Calculated properties

orthorhombic InAuLa (#62)
functional: r²SCAN
average Bader volume of La: 23.5 Å^3
average Bader volume of Au: 29.6 Å^3
average Bader volume of In: 23.9 Å^3

tetragonal Nb2LaFrO7 (#123)
functional: r²SCAN
average Bader volume of Fr: 37.2 Å^3
average Bader volume of La: 17.4 Å^3
average Bader volume of Nb: 9.3 Å^3
average Bader volume of O: 14.6 Å^3

monoclinic AgIr3Ba4 (#6)
functional: r²SCAN
average Bader volume of Ba: 29.4 Å^3
average Bader volume of Ir: 33.4 Å^3
average Bader volume of Ag: 29.6 Å^3

trigonal SnZnBaF6 (#143)
functional: r²SCAN
average Bader volume of Ba: 22.9 Å^3
average Bader volume of Zn: 9.1 Å^3
average Bader volume of Sn: 20.2 Å^3
average Bader volume of F: 13.8 Å^3